Calculated properties

We ran PBEsol+DMFT on the ruthenium iridium oxide RuIrO4 [Cmmm] (+3% axial strain along [010] at fixed cross-section) and found that its largest lasting moment of a d shell in the paramagnet is 0.414 μB, its largest instantaneous moment of a d shell is 1.530 μB and its mass enhancement of the quasiparticles is 1.300.
When hafnium trisulphide [Cmcm] (+1% (010) biaxial strain) is calculated with rev-vdW-DF2, the energy relative to the unstrained cell is 1.741 meV/atom and the mean in-plane stress, positive in tension is 1.459 GPa.
We ran r²SCAN+rVV10 on ordered Zr0.5Ti0.5O2 [P-421m] (+2% axial strain along [001] at fixed cross-section) (remark: doubtful) and found that its mean electron mass is 4.99 electron masses.
We ran DFT-PBEsol on ordered Sc3Zr0.5Ti0.5O [Cm] and found that its volume is 17.9 Å³ per atom.
When GeH3BrClF [Pnma] is calculated with r²SCAN+D3(BJ), the energy of formation is -0.47 eV per atom.
We ran DFT (LDA) on Pb2CdSn3S6 [C2/m] (remark: doubtful: it includes the strain energy of another functional's geometry) and found that its energy of formation is -0.55 eV per atom.
When Mg2AgGaTe3Se [Cc] is calculated with DFT-PBEsol, the hole mass (harmonic mean over directions) is 0.216 m_e and the energy relative to the Cm order with 67% unlike pairs is 13.59 meV/atom.
We ran DFT-HSE06 on Tl2Al2Se3S [Pm] and found that its onset of strong absorption (10 per μm) is 3.565 eV, its reflectance at 589 nm is 20.30 %, its refractive index at 589 nm is 2.640, its extinction coefficient at 589 nm is 0.000 and its extinction coefficient at 193 nm is 1.917.
We ran DFT-PBEsol on BaSrCrSnO6 [F-43m] and found that its net moment is 0.20 μB per atom.
We ran PET-MAD-S 1.6 (machine-learned potential) on the Y-Sc-In compound YScIn6 [P4/mmm] and found that its shear modulus (Hill average) is 23.89 GPa, its Young's modulus (Hill average) is 62.64 GPa, its elastic constant C11 is 81.38 GPa, its elastic constant C12 is 41.48 GPa, its elastic constant C13 is 42.39 GPa and its elastic constant C33 is 81.56 GPa.
We ran rVV10 on niobium(IV) fluoride [I4/mmm] (+2% (001) biaxial strain) and found that its computed band gap is 0.00 eV.
When Ni2FeGaN [P4/mmm] is calculated with PET-OMat-S (machine-learned potential) (remark: without LO-TO splitting), the top optical phonon is 601 cm⁻¹.
We ran r²SCANh on IF3 [P-1] and found that its computed smallest direct gap is 2.969 eV.
We ran DFT-HSE06 on the iridium indium sulfide IrInS4 [P2/m] (using the IrAuS4 cell parameters) and found that its computed band gap is 1.01 eV.
We ran PET-OMat-S (machine-learned potential) on the Pu-Rh compound PuRh3 [Pm-3m] ((111) biaxial strain, ε_∥ = +3.6%, ε_⊥ = 0) and found that its energy relative to the unstrained cell is 49.62 meV/atom and its mean in-plane stress, positive in tension is 13.14 GPa.
When MgLaYAl [P-43m] is calculated with WC, the density of states within about 0.4 eV of the Fermi level is 0.804 states/eV per atom.
When radium oxide [P63/mmc] is calculated with DFT-r2SCAN, the bulk modulus is 67 GPa.
We ran EAM (force field) on Ag5Al4 [P-1] and found that its volume is 16.9 Å³ per atom.
When Ca2BiI [R-3m] (on the lattice of Sr2BiI) is calculated with DFT-PBEsol, the elastic constant C13 is 5.32 GPa, the elastic constant C33 is 23.04 GPa, the elastic constant C44 is 4.59 GPa, the Poisson's ratio (Hill average) is 0.291, the longitudinal speed of sound in a polycrystal is 2.298 km/s and the transverse speed of sound in a polycrystal is 1.248 km/s.
When Ba2PtCu [R3m] (-2.25% biaxial strain in the (0001) plane) is calculated with DFT-r2SCAN, the strain normal to the (0001) plane is 1.068 %.
When the V-Al-Sn compound V6AlSn [P3] is calculated with HSEsol, the density of states within about 0.4 eV of the Fermi level is 0.825 states/eV per atom.
When ordered Hg0.25Mg0.75S0.75Te0.25 [R3m] is calculated with DFT-r2SCAN, the computed smallest direct gap is 0.651 eV.
We ran DFT-PBEsol on TiCoGe [P-62m] (at 2.5 GPa) and found that its density of states within about 0.2 eV of the Fermi level is 0.812 states/eV per atom, its spin polarisation near the Fermi level is 4.43 % and its largest spin moment on one atom is 0.103 μB.
When the Ti-W-Ga compound TiW2Ga3 [Cmmm] is calculated with r²SCAN+D3(BJ), the energy of formation is -0.05 eV per atom.
We ran DFT-HSE06 on the barium niobium oxide BaNb5O8 [P4/m] and found that its density of states within about 0.4 eV of the Fermi level is 0.127 states/eV per atom.
We ran vdW-DF-cx on the Ca-Pt-Ni compound Ca2PtNi3 [R-3m] and found that its energy of formation is -0.45 eV per atom.
In the lab, Ne (solid, Fm-3m) shows a bulk modulus of 1 GPa (isothermal). When neon [Fm-3m] is calculated with PET-MAD-S 1.6+D3(BJ) (machine-learned potential), the bulk modulus is 4 GPa.
We ran DFT-r2SCAN on the cobalt manganese niobium oxide CoMn2NbO6 [P1] and found that its computed band gap is 0.89 eV.
When the Ag-Au-Sn compound AgAuSn [F-43m] is calculated with vdW-DF3-opt1, the bulk modulus is 86 GPa.
When the potassium barium bismuth oxide KBa2BiO5 [Immm] ((010) biaxial strain, ε_∥ = -1.5%, ε_⊥ = 0) is calculated with SG4 (remark: doubtful), the hole mass (harmonic mean over directions) is 1.744 m_e.
We ran r²SCAN-L on Sr2Ni2As2N [C2/m] (+2% strain applied along the [001] axis) and found that its density of states within about 0.2 eV of the Fermi level is 0.626 states/eV per atom.
When the titanium palladium germanide TiPdGe [P-62m] (+0.8% strain applied along the [0001] axis) is calculated with SevenNet-l3i5 (machine-learned potential), the energy relative to the unstrained cell is 0.175 meV/atom and the uniaxial stress, positive in tension is 0.450 GPa.